DFT results

HSE06 predicts that interstitial C near the interfaces of SiO₂ on 4H-SiC(0001) and (000-1) (0.7 Å into the 4H-SiC from interface 2, the C face, (000-1), of 4H-SiC against SiO2, bonded to 1 C + 3 Si at charge +2, bonded to 1 C + 1 H + 2 Si at charge -2) (remark: one site in one model; one charge is only metastable; the defect moves or rebonds away from this site; its depth differs with its charge; this method missed its lab check) has a Fermi level above the 4H-SiC VBM at which charge states -1 and -2 have equal formation energy of 3.66 eV, a -1/-2 transition level below the CBM of 4H-SiC of -0.52 eV, an E_t − E_v (-1/-2), a-SiO₂ of 6.01 eV and a (-1/-2) charge transition level below the CBM of amorphous SiO₂ of 1.46 eV.